First-principles data

Crystal & Symmetry & System & Method & Remark & Result \\
\hline
Ru2Al3 & I4/mmm & C migration by the interstitial mechanism & RPBE on rescaled r²SCAN geometries & not checked against measurements & 3D migration energy barrier E$_{m}$ without zero-point correction 1.72 eV; activation energy for three-dimensional migration including r2SCAN zero-point energy 1.68 eV \\
4H-CSi & - & vanadium incorporated on the silicon sublattice paired with sulfur incorporated on the carbon sublattice, 4H polytype, charge +2, spin 1/2, on the quasi-cubic site of C and the quasi-cubic site of Si, about Cs symmetry, nucleus: S with 3 Si at 2.19 to 2.20 Å and 1 V at 2.38 Å, part of the defect, 2.38 Å from the atom with the most spin & r²SCAN on HSE06 geometries & - & ³³S quadrupolar coupling constant C$_{Q}$ 4.30 MHz; site spin magnetisation (Voronoi-cell integration) 0.007 electrons \\
the gas-phase abstraction SiH(N(CH3)2)3 + NH2 → SiH(N(CH2)(CH3))(N(CH3)2)2 + NH3 & - & - & transition-state theory with Eckart tunneling on PW6B95-D3(BJ)//ωB97X-D3(BJ) & - & log10 of the high-pressure-limit rate constant (cm³ molecule⁻¹ s⁻¹) at 100 °C -13.2; log10 of the high-pressure-limit rate constant (cm³ molecule⁻¹ s⁻¹) at 200 °C -13.2; log10 of the high-pressure-limit rate constant (cm³ molecule⁻¹ s⁻¹) at 300 °C -13.1; log10 of the high-pressure-limit rate constant (cm³ molecule⁻¹ s⁻¹) at 400 °C -13.1 \\
amorphous InGaO_x (In/Ga = 1/1) & - & O atom (neighbours In at 2.05 Å (which has 4 O), In at 2.16 Å (5 O), In at 2.31 Å (6 O), In at 2.35 Å (6 O); 2.18 Å from the defect) at an O vacancy (charge +2; the missing O was bonded to 3 In and 1 Ga; nearest metals In at 2.4 Å, In at 2.4 Å, Ga at 2.5 Å, In at 2.6 Å and Ga at 3.1 Å), spectral broadening 1 eV, measured ZnO peak used as the energy calibration standard & r²SCAN with half a core hole & such values missed their lab check; a learned potential made the glass; includes a lasting rearrangement of the glass & E$_{onset}$ (O K-edge, σ = 0.25 Mb) 531.42 eV; O K-edge XAS centroid (528–548 eV) 538.25 eV; oxygen K-edge absorption peak energy (1st of 3 peaks) 533.2 eV; energy of the 2nd of 3 maxima in the oxygen K-edge X-ray absorption spectrum 537.5 eV; hν at O K-edge XAS peak 3 of 3 542.1 eV \\
Ni2Si & Pnma & interstitial Al & optB86b-vdW on r²SCAN geometries & not checked against measurements; it pushes an atom of Si off its site & Al defect formation energy (reference: elemental bulk Al) 2.89 eV \\
amorphous InGaZnO_x (In/Ga/Zn molar ratio 2/3/1) & - & O atom (neighbours Ga at 1.87 Å (which has 5 O), Ga at 1.92 Å (5 O), Ga at 2.06 Å (5 O), Ga at 2.14 Å (5 O)), undefected host, quenched structure no. 3, broadening width 1 eV, energies corrected to reproduce the experimental peak in ZnO & LAK with a full core hole on r²SCAN geometries & such values missed their lab check; a learned potential made the glass & E$_{onset}$ (O K-edge, σ = 0.25 Mb) 533.35 eV; O K-edge XAS centroid (528–548 eV) 539.14 eV; oxygen K-edge absorption peak energy (1st of 3 peaks) 535.3 eV; energy of the 2nd of 3 maxima in the oxygen K-edge X-ray absorption spectrum 538.2 eV; hν at O K-edge XAS peak 3 of 3 541.4 eV \\
regular Si-O bond near the a-La$_{2}$O$_{3}$/a-SiO$_{2}$ interface & - & 2.7 Å into the amorphous SiO2 from interface 1, total charge 0, reaction: among the atoms of Si-O + HF, a step that breaks La-F, La-O, La-O, La-O, La-F, O-Si and O-H and forms La-O, La-O, La-O, La-O, La-H, O-H and Si-F & HISS & one path at one site in one model; may include a change elsewhere in the stack; not checked against measurements & reaction energy 0.51 eV \\
zinc-blende GaP & F-43m & Ti on Ga's site, charge 0, spin 1/2, about D2 symmetry, nucleus: Ti with 4 P at 2.42 to 2.43 Å, part of the defect and with the most spin & DD-PBE0 on HSE06 geometries & - & site spin magnetisation (Voronoi-cell integration) 0.889 electrons \\
Ge(111), with one H on each top Ge atom, after adsorbing 2.4 O per nm² & - & reaction O(g) → O(surface), 1.25 nm² cell & RPBE//r²SCAN+rVV10 & r2SCAN+rVV10 missed its lab check on metals & average ΔE of reaction over the coverage range from zero to the present coverage -5.20 eV \\
gas-phase dissociation Cr(CO)4(NMe3)⁻ → Cr(CO)3(NMe3)⁻ + CO & - & - & ωB97M-V//ωB97X-D3(BJ) & not checked against measurements; the double hybrid and the other functionals disagree & ΔE$_{diss}$(0 K) 1.94 eV \\
Ca$_{5}$Hf$_{4}$O$_{13}$ & #36 & - & HSE06 on r²SCAN+rVV10 geometries & - & calculated bandgap 6.22 eV \\
Pt2Si & I4/mmm & free-standing 0.77 nm diameter [001] nanowire, 18 atoms per repeat, as Pt12Si6, 300 K, current along the wire & PBEsol + non-self-consistent spin-orbit coupling on rescaled r²SCAN geometries & not checked against measurements; run without spin, though it may be magnetic & ballistic conductance for a Fermi level shift of -0.2 eV 0.410 G₀; ballistic conductance for a Fermi level shift of -0.1 eV 1.75 G₀; ballistic conductance for a Fermi level shift of +0.1 eV 2.30 G₀; ballistic conductance for a Fermi level shift of +0.2 eV 1.97 G₀ \\